TaNbMoWAs8 (Cm) | SCAN | D(E) averaged from about 0.4 eV below to about 0.4 eV above E_F: 0.310 states/eV per atom
ReSi (P213, no. 198), Ru_{Re} defect, 1 in 16 | DFT (PBEsol) | D(E) averaged from about 0.4 eV below to about 0.4 eV above E_F: 0.590 states/eV per atom
fluorite-type PtGa2 (Fm-3m), Co substituting for Pt, 1 in 8 | DFT (PBEsol) (remark: doubtful) | D(E) averaged from about 0.4 eV below to about 0.4 eV above E_F: 0.452 states/eV per atom
MoHfS4 (P-6m2, no. 187) | PBE+D3(BJ) | D(E) averaged from about 0.4 eV below to about 0.4 eV above E_F: 0.154 states/eV per atom